Calculated properties

When SnTe in R-3m (on the lattice of GeTe) is calculated with DFT (LDA) (remark: doubtful), the DOS near EF (about ±0.2 eV) is 0.126 states/eV per atom.
We ran DFT-r2SCAN on the strontium iron tantalum oxide Sr₂FeTaO₆ in P4/mmm (uniaxial strain ε = -1.6% along [100]) and found that its DOS near EF (about ±0.2 eV) is 0.150 states/eV per atom, its spin polarisation near the Fermi level is -68.56 %, its highest spin magnetic moment among all atomic sites is 3.998 μB, its E_strain is 3.581 meV/atom and its σ (uniaxial, tension positive) is -5.540 GPa.
When TaSn in P63/mmc is calculated with optB88-vdW, the DOS near EF (about ±0.2 eV) is 1.136 states/eV per atom and the average electron speed at the Fermi level is 2.974 10⁵ m/s.
When TiHfGe₂Si₂ in C2 (keeping the TiTaGe₂Si₂ lattice) is calculated with DFT-PBE, the DOS near EF (about ±0.2 eV) is 0.337 states/eV per atom.
As measured, SiC (alpha, P63mc) has a shear modulus of 178 GPa (ceramic, 298 K, sintered, >98 wt% SiC, bulk density 3.14-3.18 g/cm3). As measured, SiC (α (6H), P63mc) has a Young's modulus of 450 GPa. We ran DFT-r2SCAN on rock-salt SiC in Fm-3m and found that its DOS near EF (about ±0.2 eV) is 0.099 states/eV per atom, its Hill shear modulus is 246.0 GPa, its Hill-averaged Young's modulus is 562.6 GPa, its elastic tensor component C11 is 433.8 GPa, its elastic tensor component C12 is 177.5 GPa and its elastic tensor component C44 is 380.1 GPa.
We ran revPBE on the scandium vanadium arsenide ScVAs₂ in R-3m ((0001) plane strained biaxially by +1.6%) and found that its DOS near EF (about ±0.2 eV) is 0.909 states/eV per atom, its average electron speed at the Fermi level is 2.134 10⁵ m/s, its spin polarisation near the Fermi level is 78.11 % and its highest spin magnetic moment among all atomic sites is 1.646 μB.
We ran DFT-PBEsol on the tantalum germanide TaGe in Fm-3m and found that its DOS near EF (about ±0.2 eV) is 0.598 states/eV per atom, its Hill shear modulus is 65.47 GPa, its Hill-averaged Young's modulus is 173.6 GPa, its elastic tensor component C11 is 407.5 GPa, its elastic tensor component C12 is 44.89 GPa and its elastic tensor component C44 is 27.65 GPa.
We ran DFT-PBEsol on the iron nickel telluride FeNiTe₂ in P-3m1 and found that its DOS near EF (about ±0.2 eV) is 0.957 states/eV per atom and its average electron speed at the Fermi level is 3.010 10⁵ m/s.
We ran DFT-PBE on Ni₂Pt₂GeSi₃ in Pm and found that its DOS near EF (about ±0.2 eV) is 0.296 states/eV per atom.
When Ga₄N₃P in P3m1 is calculated with DFT-PBEsol, the DOS near EF (about ±0.2 eV) is 0.055 states/eV per atom.
When BaSrZrNbO6 in P4mm (+2.4% biaxial strain in the (100) plane) is calculated with DFT (LDA), the DOS near EF (about ±0.2 eV) is 0.238 states/eV per atom.
We ran DFT-r2SCAN on RuNi in R-3m and found that its DOS near EF (about ±0.2 eV) is 1.194 states/eV per atom and its average electron speed at the Fermi level is 4.038 10⁵ m/s.
We ran DFT-PBEsol on the lanthanum copper molybdenum oxide LaCuMo₂O₆ in P4/mmm and found that its DOS near EF (about ±0.2 eV) is 0.394 states/eV per atom.
When the lanthanum ruthenium aluminum oxide La₂RuAlO₆ in P4/mmm is calculated with DFT-PBE, the DOS near EF (about ±0.2 eV) is 0.283 states/eV per atom and the spin polarisation near the Fermi level is -26.35 %.
We ran DFT-PBEsol on D022-TiGa₃ and found that its DOS near EF (about ±0.2 eV) is 0.359 states/eV per atom and its average electron speed at the Fermi level is 5.542 10⁵ m/s.
We ran LAK on β′-AgZn in Pm-3m and found that its DOS near EF (about ±0.2 eV) is 0.234 states/eV per atom and its average electron speed at the Fermi level is 15.19 10⁵ m/s.
We ran DFT-r2SCAN on TaVC in P-3m1 and found that its DOS near EF (about ±0.2 eV) is 0.333 states/eV per atom.
In the lab, CoPt (CuAuI type, P4/mmm) at ambient pressure shows an ordered moment of 1.6 μB (for Co, atomically ordered). When intermetallic CoPt in Pm-3m (under 6 GPa pressure) is calculated with DFT-PBE, the DOS near EF (about ±0.2 eV) is 1.615 states/eV per atom, the average electron speed at the Fermi level is 2.431 10⁵ m/s, the spin polarisation near the Fermi level is -79.92 % and the highest spin magnetic moment among all atomic sites is 1.894 μB.
We ran DFT-PBE on In₂Al₂NSb₃ in R3m and found that its DOS near EF (about ±0.2 eV) is 0.214 states/eV per atom.
We ran DFT-PBEsol on the gadolinium yttrium arsenide GdYAs₂ in R-3m and found that its DOS near EF (about ±0.2 eV) is 0.112 states/eV per atom, its spin polarisation near the Fermi level is 19.51 % and its highest spin magnetic moment among all atomic sites is 6.956 μB.
We ran DFT-PBEsol on Zn3PSb in Pmm2 and found that its DOS near EF (about ±0.2 eV) is 0.173 states/eV per atom.
When the platinum palladium silicide PtPdSi₂ in P2₁/m (uniaxial strain ε = -1% along [100]) is calculated with DFT-PBE, the DOS near EF (about ±0.2 eV) is 0.234 states/eV per atom.
We ran DFT-r2SCAN on intermetallic CoNi₂Cu₂ in I4/mmm and found that its DOS near EF (about ±0.2 eV) is 0.876 states/eV per atom, its spin polarisation near the Fermi level is -66.73 % and its highest spin magnetic moment among all atomic sites is 1.947 μB.
When a sheet of Cr3Te4 is calculated with DFT (LDA), the DOS near EF (about ±0.2 eV) is 0.505 states/eV per atom, the spin polarisation near the Fermi level is 93.80 % and the highest spin magnetic moment among all atomic sites is 4.014 μB.
We ran DFT-PBEsol on the iridium silicide IrSi in F-43m (under 12 GPa pressure) and found that its DOS near EF (about ±0.2 eV) is 0.341 states/eV per atom and its average electron speed at the Fermi level is 8.955 10⁵ m/s.
We ran AM05 on the hafnium titanium boride Hf₃TiB₄ in Cmmm (keeping the Hf₃TiC₄ lattice) and found that its DOS near EF (about ±0.2 eV) is 0.466 states/eV per atom.
When Ni₂NBr in P3m1 is calculated with DFT (LDA), the DOS near EF (about ±0.2 eV) is 1.011 states/eV per atom, the Hill shear modulus is 25.53 GPa, the Hill-averaged Young's modulus is 71.72 GPa, the elastic tensor component C11 is 177.8 GPa, the elastic tensor component C12 is 135.1 GPa and the elastic tensor component C13 is 83.60 GPa.
When ZnGeNAs in P3m1 (under 2.5 GPa pressure) is calculated with DFT-PBE, the DOS near EF (about ±0.2 eV) is 0.524 states/eV per atom.
We ran DFT-r2SCAN on LaB6 in Pm-3m (+1.5% uniaxial strain along [001]) and found that its DOS near EF (about ±0.2 eV) is 0.126 states/eV per atom, its E_strain is 3.353 meV/atom and its σ (uniaxial, tension positive) is 7.081 GPa.
When B2 AuCd ((110) plane strained biaxially by -0.5%) is calculated with DFT-r2SCAN, the DOS near EF (about ±0.2 eV) is 0.234 states/eV per atom, the average electron speed at the Fermi level is 15.82 10⁵ m/s, the E_strain is 0.683 meV/atom and the avg. in-plane stress (+ = tension) is -0.926 GPa.
When the hafnium zirconium titanium nitride HfZrTiN₃ in P3m1 is calculated with RPBE, the DOS near EF (about ±0.2 eV) is 0.345 states/eV per atom.
When the copper zinc sulfide CuZnS₂ in Pmc2₁ (under uniaxial strain of -2.25% in the [100] direction, other dimensions fixed) is calculated with PBE+D3, the DOS near EF (about ±0.2 eV) is 0.622 states/eV per atom.